## B2 YAu (110), 12.7 Å film
PBE results
E<sub>vac</sub> − E<sub>F</sub>: 3.30 eV

## VMoN2 (space group P-3m1), (10-10) surface, 7.3 Å film
LDA results
E<sub>vac</sub> − E<sub>F</sub>: 4.55 eV

## Co2GeSi (space group P21), (100) surface, 4.5 Å film
PBE results
E<sub>vac</sub> − E<sub>F</sub>: 4.53 eV

## CaBe<sub>2</sub>Ge<sub>2</sub> (100) (space group P4/nmm), 8.1 Å film
PBE+D3(BJ) results
E<sub>vac</sub> − E<sub>F</sub>: 3.88 eV

## Ag<sub>2</sub>PdO<sub>2</sub> (010) (space group Immm), 9.1 Å film
r²SCAN results
E<sub>vac</sub> − E<sub>F</sub>: 4.95 eV

## WRuO<sub>4</sub> (010) (space group Cmmm), 3.4 Å film
PBEsol results
E<sub>vac</sub> − E<sub>F</sub>: 5.80 eV

## TaMoS4 (space group Pm), sheet, 1 layer
PBE results
E<sub>vac</sub> − E<sub>F</sub>: 6.01 eV

## BaAl<sub>4</sub> (100) (space group I4/mmm), 13.6 Å film
PBEsol results
E<sub>vac</sub> − E<sub>F</sub>: 3.49 eV

## B20 manganese monosilicide (001), 11.2 Å film
PBEsol results
E<sub>vac</sub> − E<sub>F</sub>: 4.36 eV

## Si<sub>2</sub>CGe (100) (space group Pmn2<sub>1</sub>), 5.0 Å film
r²SCAN results
E<sub>vac</sub> − E<sub>F</sub>: 4.98 eV

## TiMoN<sub>2</sub> (10-10) (space group P-3m1), 9.8 Å film
PBEsol results
E<sub>vac</sub> − E<sub>F</sub>: 4.28 eV

## Mn<sub>2</sub>Fe<sub>2</sub>Co (100) (space group C2/m), 17.2 Å film
PBEsol results
E<sub>vac</sub> − E<sub>F</sub>: 4.14 eV

## WMo<sub>2</sub>SnTe<sub>8</sub> (space group Pm), atomically thin sheet, 2 layers
PBE+D3(BJ) results
remark: doubtful
E<sub>vac</sub> − E<sub>F</sub>: 4.55 eV

## iron diantimonide (010) (space group Pnnm), 12.9 Å film
PBEsol results
remark: doubtful
E<sub>vac</sub> − E<sub>F</sub>: 4.69 eV

## WP2 (space group Cmc21), (010) surface, 5.6 Å film
PBEsol results
E<sub>vac</sub> − E<sub>F</sub>: 5.06 eV

## PdMg<sub>3</sub> (111) (space group Pm-3m), 4.8 Å film
LDA results
E<sub>vac</sub> − E<sub>F</sub>: 3.48 eV